| Crystal | Symmetry | System | Functional | Remark | Result |
|---|---|---|---|---|---|
| beta-Ga2O3 | C2/m | substitutional Hf on the Ga site (Hf_Ga), 4i site, CN = 6 (O), mean d = 2.00 Å | DD-RSH-CAM | - | nearest-neighbour Hf–O distance, charge state +1 2.02 Å; distance of the Hf atom from the lattice site, charge +1 0.06 Å |
| MgAl2O4 spinel | Fd-3m | substitutional Hf on the Al site (Hf_Al) | r2SCAN meta-GGA | this charge state isn't settled | nearest-neighbour Hf–O distance, charge state 0 2.06 Å; distance of the Hf atom from the lattice site, charge 0 0.01 Å |
| anatase (TiO2) | - | substitutional Hf on the Ti site (Hf_Ti) | HSE06 hybrid DFT | this charge state isn't settled | nearest-neighbour Hf–O distance, charge state +2 1.97 Å; distance of the Hf atom from the lattice site, charge +2 0.07 Å; nearest-neighbour Hf–O distance, charge state 0 2.02 Å; distance of the Hf atom from the lattice site, charge 0 0.00 Å |
| ZnInGaO4 | R3m | Hf on In's site | DD-RSH-CAM | - | nearest-neighbour Hf–O distance, charge state +1 2.10 Å; distance of the Hf atom from the lattice site, charge +1 0.09 Å |
| Zn2SnO4 | P4_122 | substitutional Hf on the Zn site (Hf_Zn), substitutional site 4a, coordination number 6 with O ligands, mean bond length at the site 2.13 Å | HSE06 hybrid DFT | - | nearest-neighbour Hf–O distance, charge state +2 2.02 Å; distance of the Hf atom from the lattice site, charge +2 0.05 Å |
| MgO | Fm-3m | substitutional Hf on the Mg site (Hf_Mg) | r2SCAN meta-GGA | - | nearest-neighbour Hf–O distance, charge state +1 2.08 Å; distance of the Hf atom from the lattice site, charge +1 0.00 Å; nearest-neighbour Hf–O distance, charge state 0 2.19 Å; distance of the Hf atom from the lattice site, charge 0 0.00 Å |
| α-TeO2 | P41212 | Hf on Te's site | r2SCAN meta-GGA | this charge state isn't settled | nearest-neighbour Hf–O distance, charge state +3 2.06 Å; distance of the Hf atom from the lattice site, charge +3 0.91 Å; nearest-neighbour Hf–O distance, charge state 0 1.92 Å; distance of the Hf atom from the lattice site, charge 0 0.01 Å; nearest-neighbour Hf–O distance, charge state -2 1.99 Å; distance of the Hf atom from the lattice site, charge -2 0.18 Å |
| ζ-Nb2O5 | - | substitutional Hf on the Nb site (Hf_Nb) | r2SCAN meta-GGA | this charge state isn't settled | nearest-neighbour Hf–O distance, charge state +1 1.94 Å; distance of the Hf atom from the lattice site, charge +1 0.19 Å |
| rhombohedral BaTiO3 | R3m | Hf on Ti's site | DD-RSH-CAM | this charge state isn't settled | nearest-neighbour Hf–O distance, charge state +2 1.95 Å; distance of the Hf atom from the lattice site, charge +2 0.16 Å; nearest-neighbour Hf–O distance, charge state +1 2.04 Å; distance of the Hf atom from the lattice site, charge +1 0.14 Å; nearest-neighbour Hf–O distance, charge state 0 2.04 Å; distance of the Hf atom from the lattice site, charge 0 0.12 Å |